{"compound": "CaFeO3", "space_group": "Imma, #74", "method": "r2SCAN+U", "ε_2^inter(3 eV)": 8.4, "ε_2^inter(5 eV)": 1.2}
{"compound": "Sc2HfRu3", "space_group": "P-3m1, #164", "method": "DFT (r2SCAN)", "ε_2^inter(3 eV)": 14, "ε_2^inter(5 eV)": 14}